Within PBEsol ΔSCF on r2SCAN+rVV10 geometries, a Cl atom (bonded to 2 Zr of the surface) of reacted SiMe2Cl2 (split into C2H6ClSi (on O and Zr) and Cl (on Zr)) on clean monoclinic ZrO<sub>2</sub>(-111) slab (areal coverage of 0.75 per square nanometer) (remark: its lab check passed, but had no case like this; other products may be lower) is found to have a Cl 2p3/2 core-level binding energy (CLBE, from the surface's pre-adsorption vacuum level, aligned to one measured peak) of 203.42 eV.